With transition-state theory on r2SCAN+rVV10, we obtain for the reaction O-H* + HfCl4 → O-HfCl3* + HCl at a full inhibitor layer of trimethoxy(propyl)silane (bound by Si(nPr)(OMe)3 + H* → SiC5H13O2* + CH4O; 2.0 per nm²), less one molecule per cell, on amorphous WO3 with 4.1 OH per nm² (a model of tungsten's native oxide) (1.46 nm² cell, gas at 10 Pa) (remark: not checked against measurements; an unconfirmed saddle; one patch of a glass that a learned potential made; with estimated vibrations) an Arrhenius Ea of the reaction from the adsorbed state at 250 °C of 1.33 eV, a log₁₀ of the Arrhenius prefactor for the surface reaction starting from the adsorbed state, in s⁻¹, at 250 °C of 13.1, a decadic logarithm of the rate coefficient in s⁻¹ for reaction out of the adsorbed state at 250 °C of 0.3 and a log10 of the reactive uptake coefficient at 250 °C of -2.1.

With transition-state theory on rev-vdW-DF2//r2SCAN+rVV10, we obtain for TaCl5 adsorbed on a full inhibitor layer of aniline (bound by aniline → C6H6N* + ½ H2; 2.7 per nm²) on bare W(110) surface (in-plane cell area 1.48 nm², pressure of the gas 10 Pa) (remark: not checked against measurements; with estimated vibrations) a log10(equilibrium coverage) of the molecularly adsorbed species at 400 °C, as a fraction of sites and with reactions neglected of -7.0.

Calculations on tricarbonyl(trimethylenemethane)ruthenium adsorbed on a full inhibitor layer of pinacolborane (bound by HBpin → BC6H12O2* + ½ H2; 2.5 per nm²) on bare Ru(0001) (1.57 nm² cell) with r2SCAN+rVV10 (remark: not checked against measurements) yield an energy change on adsorption of the intact molecule (negative if bound) of -0.50 eV.

With r2SCAN+rVV10, we obtain for the reaction RuCpEt(CO)2 → Ru(C5H5)(CO)2* + Et* (RuCpEt(CO)2 = dicarbonyl(cyclopentadienyl)(ethyl)ruthenium) on disordered RuO₂/Ru(0001) with 3.8 OH nm⁻², a stand-in for ruthenium's native oxide (surface cell area 1.57 nm²) (remark: one patch of a glass that a learned potential made) a Ru–C separation at the saddle point for the bond that breaks of 2.37 Å and a lower bound on the imaginary frequency of the transition state of 155 cm⁻¹.

With transition-state theory on optB88-vdW//r2SCAN+rVV10, we obtain for the reaction C2H5* + H2O → C2H6O + H* at a full inhibitor layer of iodoethane (bound by EtI → C2H5* + I*; 1.7 per nm²) on a-HfO₂ (6.7 OH/nm²) (in-plane cell area 1.19 nm², pressure of the gas 10 Pa) (remark: r2SCAN+rVV10 missed its lab check on layers' densities and losses; one patch of a glass that a learned potential made) an Arrhenius Ea of the reaction from the adsorbed state at 250 °C of 1.73 eV, a decadic logarithm of the rate coefficient in s⁻¹ for reaction out of the adsorbed state at 250 °C of -4.2, a base-10 logarithm of the reverse rate coefficient in s⁻¹ at 250 °C of -3.7 and a log10 of the reactive uptake coefficient at 250 °C of -14.4.

With transition-state theory on rev-vdW-DF2//r2SCAN+rVV10, we obtain for the reaction Mo(PhEt)2 → Mo(PhEt)* + PhEt (Mo(PhEt)2 = bis(ethylbenzene)molybdenum) on wurtzite-type CoO(0001) surface with a bridging OH coverage of 5.7 nm⁻² (model of the native oxide of Co) (in-plane cell area 1.40 nm², pressure of the gas 10 Pa) (remark: this method missed its lab check on sticking probabilities; a lower path may exist; this method nearly closes the oxide's gap) an Arrhenius Ea of the reaction from the adsorbed state at 250 °C of 0.78 eV, a decadic logarithm of the rate coefficient in s⁻¹ for reaction out of the adsorbed state at 250 °C of 5.7, a base-10 logarithm of the reverse rate coefficient in s⁻¹ at 250 °C of -2.2 and a log10 of the reactive uptake coefficient at 250 °C of -5.1.

Calculations on the reaction [C2H5S]* + Ru(EtCp)2 → EtCp* + [C2H5S]Ru(EtCp) (Ru(EtCp)2 = bis(ethylcyclopentadienyl)ruthenium) at a full inhibitor layer of diethyl sulfide (bound by Et2S → C2H5S* + C2H5*; 2.2 per nm²) on bare TiN(100) slab (in-plane cell area 1.78 nm², pressure of the gas 10 Pa) with transition-state theory on optB88-vdW//r2SCAN+rVV10 (remark: not checked against measurements; an unconfirmed saddle; with estimated vibrations) yield an Arrhenius Ea of the reaction from the adsorbed state at 250 °C of 1.44 eV, a decadic logarithm of the rate coefficient in s⁻¹ for reaction out of the adsorbed state at 250 °C of -0.4, a base-10 logarithm of the reverse rate coefficient in s⁻¹ at 250 °C of 12.6 and a log10 of forward reaction events per site per second at 250 °C, disregarding the reverse reaction of -5.2.

Calculations on the initial uptake of triisobutylaluminium with no inhibitor on bare W(110) versus amorphous Si₃N₄ with surface densities of 4.3 nm⁻² NH₂ and 4.3 nm⁻² NH (precursor gas at 10 Pa) with transition-state theory on rev-vdW-DF2//r2SCAN+rVV10 (no better than guessing on published processes) (remark: this method missed its lab check on sticking probabilities; first steps on ideal surfaces, not a film's selectivity; one patch of a glass that a learned potential made; the limits are for a further step that takes 1 s or no time; the slab has a lower form; this approach missed its lab check on selectivity; uptake on Si3N4 is rough; uptake on W(110) may be too high) yield a log10 uptake-rate ratio, W(110) over Si₃N₄, at 250 °C (lower bound) of 0.0 and an upper limit of log10 of the uptake rate on W(110) over that on Si₃N₄ at 250 °C of 3.5.

Calculations on MoCl5 adsorbed on a full inhibitor layer of trimethoxy(propyl)silane (bound by Si(nPr)(OMe)3 + H* → SiC5H13O2* + CH4O; 2.3 per nm²), less one molecule per cell, on hydroxylated (1̄11) surface of monoclinic ZrO₂, with 4.5 bridging OH groups per nm² (in-plane cell area 1.33 nm², pressure of the gas 10 Pa) with transition-state theory on HSE06-D3(BJ)//r2SCAN+rVV10 (remark: not checked against measurements; with estimated vibrations) yield a log10(equilibrium coverage) of the molecularly adsorbed species at 400 °C, as a fraction of sites and with reactions neglected of -0.6.

With optB88-vdW//r2SCAN+rVV10, we obtain for tris(tert-butoxy)(hydroxy)silane adsorbed on a full inhibitor layer of butanethiol (bound by BuSH → C4H9S* + ½ H2; 5.9 per nm²), less one molecule per cell, on bare Mo(110) surface (surface cell area 1.54 nm²) (remark: not checked against measurements) an energy change on adsorption of the intact molecule (negative if bound) of -1.04 eV.

With r2SCAN+rVV10, we obtain for bis(ethylcyclopentadienyl)ruthenium adsorbed on a full inhibitor layer of 1-hexene (bound by BuCHCH2 → C6H11* + ½ H2; 2.7 per nm²) on bare Cu(111) surface (surface cell area 1.48 nm²) (remark: not checked against measurements) an energy change on adsorption of the intact molecule (negative if bound) of -0.90 eV.

With RPBE//r2SCAN+rVV10, we obtain for the reaction HfCp(NMe2)3 → Hf(C5H5)(NMe2)2* + NMe2* (HfCp(NMe2)3 = (cyclopentadienyl)tris(dimethylamido)hafnium) on bare cubic TaN(100), distorted (1.54 nm² cell) (remark: not checked against measurements; a structure isn't fully relaxed; its electronic state is in doubt; the ideal slab's distortion is peculiar to this cell) a reaction energy before product desorption, relative to the separated reactants of -0.37 eV.

Calculations on the reaction O-H* + CoCp(CO)2 → O-Co(CO)2* + CpH (CoCp(CO)2 = dicarbonyl(cyclopentadienyl)cobalt) at a full inhibitor layer of acetic acid (bound by AcOH + OH* → C2H3O2* + H2O; 3.4 per nm²) on a-SiO₂ (4.1 OH/nm²) (surface cell area 1.45 nm²) with HSE06-D3(BJ)//r2SCAN+rVV10 (remark: not checked against measurements; one patch of a glass that a learned potential made; the slab has a lower form) yield a reaction energy before product desorption, relative to the separated reactants of 1.72 eV and a reaction energy from the separated reactants to the separated products of 1.41 eV.

Calculations on the reaction Ru(EtCp)2 → C14H17Ru* + H* (by C-H scission; Ru(EtCp)2 = bis(ethylcyclopentadienyl)ruthenium) at a full inhibitor layer of aniline (bound by aniline + OH* → C6H6N* + H2O; 2.7 per nm²) on amorphous MoO3 with 4.1 OH per nm² (a model of molybdenum's native oxide) (1.46 nm² cell, gas at 10 Pa) with transition-state theory on optB88-vdW//r2SCAN+rVV10 (remark: not checked against measurements; from a constrained structure, not a true saddle; one patch of a glass that a learned potential made; with estimated vibrations) yield an Arrhenius Ea of the reaction from the adsorbed state at 250 °C of 1.60 eV, a decadic logarithm of the rate coefficient in s⁻¹ for reaction out of the adsorbed state at 250 °C of -1.8, a base-10 logarithm of the reverse rate coefficient in s⁻¹ at 250 °C of 2.6 and a log10 of forward reaction events per site per second at 250 °C, disregarding the reverse reaction of -4.7.

Calculations on methoxo(methyl)bis(methylcyclopentadienyl)hafnium adsorbed on bare C54 TiSi₂(001) surface (surface cell area 1.57 nm²) with r2SCAN+rVV10 (remark: not checked against measurements; a lower, reacted state exists; the slab has a lower form) yield an energy change on adsorption of the intact molecule (negative if bound) of -1.81 eV.

With transition-state theory on HSE06-D3(BJ)//r2SCAN+rVV10, we obtain for the reaction [C6H6N]* + ZnEt2 → Et* + [C6H6N]ZnEt (ZnEt2 = diethylzinc) at a full inhibitor layer of aniline (bound by aniline + OH* → C6H6N* + H2O; 4.5 per nm²) on a-Al₂O₃ (7.2 OH/nm²) (in-plane cell area 1.11 nm², pressure of the gas 10 Pa) (remark: not checked against measurements; a higher saddle may lie on the way; one patch of a glass that a learned potential made; the slab has a lower form; with estimated vibrations) a decadic logarithm of the rate coefficient in s⁻¹ for reaction out of the adsorbed state at 250 °C of -13.0.

With transition-state theory on rev-vdW-DF2//r2SCAN+rVV10, we obtain for the reaction MoO2Cl2 → MoO2Cl* + Cl* at a full inhibitor layer of aniline (bound by aniline → C6H6N* + ½ H2; 3.0 per nm²), less one molecule per cell, on bare Rh(111) (0.99 nm² cell, gas at 10 Pa) (remark: not checked against measurements; its electronic state is in doubt; r2SCAN+rVV10's magnetism here may be an artefact; the product can fall back, so it assumes a further step that takes 1 s; with estimated vibrations) a log10 of the site-normalised net rate (s⁻¹) at 250 °C, parallel reactions not considered of -8.6, a log10 of the site-normalised net rate (s⁻¹) at 400 °C, parallel reactions not considered of -6.7 and a log10 of the site-normalised net rate (s⁻¹) at 550 °C, parallel reactions not considered of -5.6.

With transition-state theory on r2SCAN+rVV10 (no better than guessing on published processes), we obtain for the initial uptake of bis(hexafluoroacetylacetonato)copper with no inhibitor on bare Ru(0001) versus amorphous Si₃N₄ with surface densities of 4.3 nm⁻² NH₂ and 4.3 nm⁻² NH (precursor gas at 10 Pa) (remark: this method missed its lab check on sticking probabilities; first steps on ideal surfaces, not a film's selectivity; one patch of a glass that a learned potential made; the limits are for a further step that takes 1 s or no time; the slab has a lower form; this approach missed its lab check on selectivity; uptake on Ru(0001) may be too high; uptake on Si3N4 may be too low) a log10 uptake-rate ratio, Ru(0001) over Si₃N₄, at 250 °C (lower bound) of 0.0 and an upper limit of log10 of the uptake rate on Ru(0001) over that on Si₃N₄ at 250 °C of 4.7.

Calculations on MoO2Cl2 adsorbed on a full inhibitor layer of butanal (bound by butanal → C4H7O* + ½ H2; 5.4 per nm²), less one molecule per cell, on bare Pt(111) surface (in-plane cell area 1.67 nm², pressure of the gas 10 Pa) with transition-state theory on r2SCAN+rVV10 (remark: not checked against measurements; it binds more strongly between the inhibitors; rates may be too high at low temperature; the reference layer relaxed to a lower form; with estimated vibrations) yield a log10(equilibrium coverage) of the molecularly adsorbed species at 400 °C, as a fraction of sites and with reactions neglected of -8.5.

With optB88-vdW//r2SCAN+rVV10, we obtain for the reaction Cl* + HfCp(NMe2)3 → NMe2* + Hf(C5H5)Cl(NMe2)2 (HfCp(NMe2)3 = (cyclopentadienyl)tris(dimethylamido)hafnium) on Si(100)-(2×1) with two Cl per dimer, one on each dimer atom (surface cell area 1.18 nm²) (remark: r2SCAN+rVV10 missed its lab check on barriers; a lower path may exist; an electron probably moves on adsorption) a transition-state energy relative to the adsorbed state of 1.21 eV.

With transition-state theory on rev-vdW-DF2//r2SCAN+rVV10, we obtain for tetrakis(ethylmethylamido)hafnium adsorbed on bare TiC(100) slab (in-plane cell area 1.21 nm², pressure of the gas 10 Pa) (remark: not checked against measurements; crowded by its periodic images) a log10(equilibrium coverage) of the molecularly adsorbed species at 250 °C, as a fraction of sites and with reactions neglected of -1.3.